HISS predicts that a near-interface V_As at the cation-terminated In<sub>0.5</sub>Ga<sub>0.5</sub>As(001)/Al<sub>2</sub>O<sub>3</sub> interface (7.9 Å in from the Al<sub>2</sub>O<sub>3</sub>-covered, cation-terminated bottom (001) surface of In<sub>0.5</sub>Ga<sub>0.5</sub>As, interface 2, site coordinated to 2 Ga and 2 In) (remark: one site in one model; one charge is only metastable; the defect moves or rebonds away from this site; includes a wider rearrangement of the stack; not converged with the cell's size; the same calculation in HSE06 missed its lab check) has an ε(-2/-3) − E<sub>VBM</sub>, In<sub>0.5</sub>Ga<sub>0.5</sub>As of 1.16 eV.